First-principles data

1. S1 Sb4 Se2 Te3, neutral Sb monovacancy (next to 2 S, 3 Se and 1 Te) in a sheet, 20-atom supercell, referenced to the pure elements: PET-OMat-S+D3(BJ) (machine-learned potential) energy of formation 1.76 eV
2. Ag1 As2 Ce1 Zn1 (P3m1, No. 156), neutral Ce monovacancy, 30-atom supercell, referenced to the pure elements: PET-OMat-S (machine-learned potential) energy of formation 2.82 eV
3. Hf2Nb2C2PN (I4/mmm), neutral N-on-P antisite, 32-atom cell, from the pure elements: PET-OMat-S (machine-learned potential) energy of formation -2.12 eV
4. Al2 As3 Ga4 P3 (P3m1, No. 156), neutral antisite Al on the P sublattice (site 3 of 3), 36-atom supercell, referenced to the pure elements: DFT (PBEsol) (remark: doubtful) energy of formation 3.14 eV
5. MnP-type PdSi (Pnma, No. 62), neutral antisite Si on the Pd sublattice, 32-atom host supercell, Si-rich regime: DFT (PBEsol) energy of formation 1.55 eV
6. Mo1 S1 Te1 (P-3m1, No. 164), neutral Te self-interstitial, 36-atom supercell, referenced to the pure elements: TPSS (remark: doubtful: it includes the strain energy of another functional's geometry) energy of formation 2.43 eV
7. ordered Sn0.25Ge0.75 (Fmm2, No. 42), neutral Sn monovacancy, 32-atom host supercell, Sn-rich regime: PW91 (remark: doubtful: it includes the strain energy of another functional's geometry) energy of formation 1.77 eV
8. Ni3 Pd1 Ru4 Si4 (Pm, No. 6), neutral Ru monovacancy (site 1 of 4), 24-atom supercell, referenced to the pure elements: DFT (r2SCAN) energy of formation 1.18 eV
9. CsCl-type YCu, neutral Y monovacancy, 32-atom host supercell, Y-rich regime: DFT (r2SCAN) energy of formation 2.35 eV
10. Ba2 O6 W1 Zn1 (Fm-3m, No. 225), neutral Ba monovacancy, 40-atom supercell, referenced to the pure elements: DFT (r2SCAN) energy of formation 10.02 eV
11. Pb1 Sn1 Ta6 (Pm-3, No. 200), neutral antisite Ta on the Sn sublattice, 32-atom supercell, referenced to the pure elements: PET-OMat-S (machine-learned potential) energy of formation 0.16 eV
12. As1 Ga2 In1 P2 (Cm, No. 8), neutral In monovacancy, 36-atom supercell, referenced to the pure elements: DFT (PBEsol) energy of formation 3.83 eV
13. Si4GeC3 (P-43m), neutral Ge interstitial, 32-atom cell, from the pure elements: LAK (remark: doubtful: it includes the strain energy of another functional's geometry) energy of formation 4.03 eV
14. Ge3Si3N8 (Imm2), neutral Si vacancy (6-fold site), 28-atom cell, from the pure elements: DFT (PBEsol) (remark: doubtful: it includes the strain energy of another functional's geometry) energy of formation 8.87 eV
15. N2 Si1 Zn1 (P3m1, No. 156), neutral Zn self-interstitial, 36-atom supercell, referenced to the pure elements: DFT-LDA (remark: doubtful: it includes the strain energy of another functional's geometry) energy of formation 4.70 eV
16. Br1 O2 Pb1 Sb1 (I4mm, No. 107), neutral Br monovacancy, 25-atom supercell, referenced to the pure elements: DFT-LDA (remark: doubtful: it includes the strain energy of another functional's geometry) energy of formation 3.06 eV
17. C2 Ta1 V1 (P4/mmm, No. 123), neutral vanadium monovacancy, 32-atom supercell, referenced to the pure elements: DFT (PBE) energy of formation 3.91 eV
18. Nb1 O8 Sc1 Si2 (I-4m2, No. 119), neutral antisite Nb on the Si sublattice (site 2 of 2), 36-atom supercell, referenced to the pure elements: DFT (PBEsol) energy of formation 3.27 eV
19. Mo2S3Se (P3m1), neutral S vacancy (site 2 of 3), 24-atom cell, from the pure elements: DFT-LDA (remark: doubtful: it includes the strain energy of another functional's geometry) energy of formation 3.65 eV
20. spinel CoV2O4, neutral Li interstitial defect, 28-atom supercell, referenced to the pure elements: DFT (PBEsol) (remark: doubtful) energy of formation 0.30 eV
21. Al1 In1 O3 (R32, No. 155), neutral antisite In on the Al sublattice, 40-atom supercell, referenced to the pure elements: DFT (PBEsol) (remark: doubtful: it includes the strain energy of another functional's geometry) energy of formation 3.28 eV
22. Bi2 S3 Sb2 Te3 (Cm, No. 8), neutral Bi monovacancy (next to 6 S), 30-atom supercell, referenced to the pure elements: r2SCAN+D3(BJ) energy of formation 2.56 eV
23. cubic SrTiO3 (Pm-3m, No. 221), neutral O monovacancy, 40-atom supercell, referenced to the pure elements: DFT (r2SCAN) (remark: doubtful) energy of formation 5.93 eV
24. ordered Sn0.125Si0.875 (P3m1, No. 156), neutral Sn monovacancy, 32-atom host supercell, Sn-rich regime: DFT (PBEsol) energy of formation 1.83 eV
25. Al2 In1 P3 (Pmm2, No. 25), neutral Al monovacancy (site 3 of 3), 24-atom supercell, referenced to the pure elements: DFT (r2SCAN) energy of formation 5.39 eV
26. Bi4 P2 Se1 Te5 (P3m1, No. 156), neutral Te monovacancy (site 2 of 5), 36-atom supercell, referenced to the pure elements: DFT (PBEsol) energy of formation 1.32 eV
27. N2 Se1 Th2 (I4/mmm, No. 139), neutral Se monovacancy, 25-atom supercell, referenced to the pure elements: DFT (PBEsol) energy of formation 4.33 eV
28. MgAl2O4 spinel, neutral O monovacancy, 28-atom supercell, referenced to the pure elements: DFT (PBE) energy of formation 6.61 eV
29. ordered InP0.125Sb0.875 (P1, No. 1), neutral Sb monovacancy (site 5 of 7), 32-atom supercell, referenced to the pure elements: DFT (PBE) (remark: doubtful: it includes the strain energy of another functional's geometry) energy of formation 1.43 eV
30. S8 Sn3 Zr1 (R-3m, No. 166), neutral Zr self-interstitial, 24-atom supercell, referenced to the pure elements: DFT-LDA (remark: doubtful: it includes the strain energy of another functional's geometry) energy of formation -5.00 eV
31. ordered Sn0.3Ge0.6Si0.1 (Cm, No. 8), neutral Li interstitial defect, 30-atom supercell, referenced to the pure elements: vdW-DF-cx (remark: doubtful: it includes the strain energy of another functional's geometry) energy of formation -0.18 eV
32. Mo3 S3 Se7 W2 (Cm, No. 8), neutral W monovacancy (next to 3 S and 3 Se), 30-atom supercell, referenced to the pure elements: optB88-vdW (remark: doubtful: it includes the strain energy of another functional's geometry) energy of formation 5.32 eV